Simulation summary

zincblende silicon carbide, defect pair of substitutional Al on the Si site and substitutional B on the Si site, 3C polytype, charge -1, spin 1/2, about Cs symmetry, nucleus: C with 3 Si at 1.85 to 1.87 Å and 1 Al at 1.98 Å, 3.39 Å from the atom with the most spin | r2SCAN on HSE06 geometries (remark: in a test radical the isotropic part was over 25% off the all-electron value) | ¹³C Fermi contact term a: 6.08 MHz | dipolar ¹³C hyperfine coupling constant T (A∥ = a_iso + 2T): 3.54 MHz